## charge-compensated Al/Sc co-doped polar orthorhombic Hf₀.₅Zr₀.₅O₂ (Pca2_1) with Al on 6.25% and Sc on 6.25% of cation sites and vacancies on 3.12% of O sites, fully relaxed, one Hf₁₄Zr₁₄Al₂Sc₂O₆₂ special quasirandom structure (SQS), single-domain, x_1 along the long axis and x_3 along P, with P referenced to fluorite
HSE06 hybrid DFT results
remark: not checked against measurements; a more distorted form of the stress-free polar phase is lower
elastic stiffness C44: 64 GPa
elastic stiffness C55: 36 GPa
elastic stiffness C66: 91 GPa

## polar orthorhombic (Pca21) HfO2 with Y on 6.25% of the cation sites and Nb on 6.25% of the cation sites, stress-free, one quasi-random Hf28Y2Nb2O64 cell, single domain, axis 1 the long one and 3 along the polarization as counted from fluorite
HSE06 hybrid DFT results
remark: not checked against measurements
elastic stiffness C44: 95 GPa
elastic stiffness C55: 86 GPa
elastic stiffness C66: 128 GPa

## Ge-substituted Pca2₁ ZrO₂, 3.12% of cation sites, fully relaxed, one Zr₃₁GeO₆₄ special quasirandom structure (SQS), single-domain, x_1 along the long axis and x_3 along P, with P referenced to fluorite
r2SCAN+rVV10 results
remark: not checked against measurements
elastic stiffness C44: 83 GPa
elastic stiffness C55: 80 GPa
elastic stiffness C66: 116 GPa

## ZrO₂:Ni (Pca2₁, 3.12% cation-site substitution, 1.56% of O sites vacant for charge balance), fully relaxed, one Zr₃₁NiO₆₃ special quasirandom structure (SQS), single-domain, x_1 along the long axis and x_3 along P, with P referenced to fluorite
DFT-LDA results
remark: not checked against measurements
elastic stiffness C44: 80 GPa
elastic stiffness C55: 85 GPa
elastic stiffness C66: 117 GPa

## polar orthorhombic (Pca21) Hf0.5Zr0.5O2, (011) film at +3% biaxial strain, one quasi-random Hf16Zr16O64 cell, single domain, axis 1 the long one and 3 along the polarization as counted from fluorite
DFT-LDA results
remark: not checked against measurements
elastic stiffness C44: 86 GPa
elastic stiffness C55: 71 GPa
elastic stiffness C66: 116 GPa

## HfO₂:Mg (Pca2₁, 3.12% cation-site substitution, 1.56% of O sites vacant for charge balance), (001) layer strained biaxially by -2%, random alloy modelled by a single Hf₃₁MgO₆₃ SQS, no domain walls, long axis as 1 and polarization direction as 3, fluorite taken as the nonpolar reference
DFT-LDA results
remark: not checked against measurements
elastic stiffness C44: 92 GPa
elastic stiffness C55: 102 GPa
elastic stiffness C66: 146 GPa

## Ti-substituted Pca2₁ HfO₂, 6.25% of cation sites, (111) layer strained biaxially by 0%, random alloy modelled by a single Hf₃₀Ti₂O₆₄ SQS, no domain walls, long axis as 1 and polarization direction as 3, fluorite taken as the nonpolar reference
DFT-LDA results
remark: not checked against measurements
elastic stiffness C44: 94 GPa
elastic stiffness C55: 98 GPa
elastic stiffness C66: 142 GPa

## Hf₀.₅Zr₀.₅O₂:Gd (Pca2₁, 6.25% cation-site substitution, 1.56% of O sites vacant for charge balance), (111) layer strained biaxially by -2%, random alloy modelled by a single Hf₁₅Zr₁₅Gd₂O₆₃ SQS, no domain walls, long axis as 1 and polarization direction as 3, fluorite taken as the nonpolar reference
r2SCAN meta-GGA results
remark: not checked against measurements
elastic stiffness C44: 86 GPa
elastic stiffness C55: 81 GPa
elastic stiffness C66: 119 GPa

## polar orthorhombic (Pca21) Hf0.5Zr0.5O2 with In on 3.12% of the cation sites and Ta on 3.12% of the cation sites, stress-free, one quasi-random Hf15Zr15InTaO64 cell, single domain, axis 1 the long one and 3 along the polarization as counted from fluorite
r2SCAN+rVV10 results
remark: not checked against measurements
elastic stiffness C44: 92 GPa
elastic stiffness C55: 92 GPa
elastic stiffness C66: 132 GPa

## Hf₀.₅Zr₀.₅O₂ in the polar orthorhombic phase (space group Pca2_1, No. 29) with uncompensated V_O on 3.12% of O sites, (001) layer strained biaxially by +2%, random alloy modelled by a single Hf₁₆Zr₁₆O₆₂ SQS, no domain walls, long axis as 1 and polarization direction as 3, fluorite taken as the nonpolar reference
r2SCAN+rVV10 results
remark: not checked against measurements
elastic stiffness C44: 87 GPa
elastic stiffness C55: 80 GPa
elastic stiffness C66: 113 GPa

## charge-compensated Y/Gd co-doped polar orthorhombic HfO₂ (Pca2_1) with Y on 3.12% and Gd on 3.12% of cation sites and vacancies on 1.56% of O sites, fully relaxed, one Hf₃₀YGdO₆₃ special quasirandom structure (SQS), single-domain, x_1 along the long axis and x_3 along P, with P referenced to fluorite
HSE06 hybrid DFT results
remark: not checked against measurements
elastic stiffness C44: 92 GPa
elastic stiffness C55: 79 GPa
elastic stiffness C66: 119 GPa

## polar orthorhombic (Pca21) HfO2 with Al on 6.25% of the cation sites, Ce on 3.12% of the cation sites and compensating vacancies on 1.56% of the O sites, stress-free, one quasi-random Hf29Al2CeO63 cell, single domain, axis 1 the long one and 3 along the polarization as counted from fluorite
r2SCAN+rVV10 results
remark: not checked against measurements
elastic stiffness C44: 88 GPa
elastic stiffness C55: 74 GPa
elastic stiffness C66: 118 GPa

## polar o-phase HfO₂ with Ce on 12.5% of cation sites, the dopants occupying neighbouring cation planes one after another, perpendicular to the Pca2_1 c axis, stress-free Hf₂₈Ce₄O₆₄ cell, monodomain, 1 = long axis, 3 = polarization direction with fluorite as the nonpolar reference
DFT (PBEsol) results
remark: not checked against measurements
elastic stiffness C44: 85 GPa
elastic stiffness C55: 78 GPa
elastic stiffness C66: 118 GPa

## polar orthorhombic (Pca21) ZrO2 with Mn on 6.25% of the cation sites and compensating vacancies on 3.12% of the O sites, stress-free, one quasi-random Zr30Mn2O62 cell, single domain, axis 1 the long one and 3 along the polarization as counted from fluorite
r2SCAN meta-GGA results
remark: not checked against measurements
elastic stiffness C44: 73 GPa
elastic stiffness C55: 68 GPa
elastic stiffness C66: 100 GPa

## Y/Ta co-substituted Pca2₁ ZrO₂ (Y on 12.5% of cation sites, Ta on 12.5% of cation sites), fully relaxed, one Zr₂₄Y₄Ta₄O₆₄ special quasirandom structure (SQS), single-domain, x_1 along the long axis and x_3 along P, with P referenced to fluorite
r2SCAN meta-GGA results
remark: not checked against measurements
elastic stiffness C44: 81 GPa
elastic stiffness C55: 72 GPa
elastic stiffness C66: 113 GPa

## HfO₂:Ba (Pca2₁, 3.12% cation-site substitution, 1.56% of O sites vacant for charge balance), (001) layer strained biaxially by +1%, random alloy modelled by a single Hf₃₁BaO₆₃ SQS, no domain walls, long axis as 1 and polarization direction as 3, fluorite taken as the nonpolar reference
DFT-LDA results
remark: not checked against measurements
elastic stiffness C44: 91 GPa
elastic stiffness C55: 88 GPa
elastic stiffness C66: 120 GPa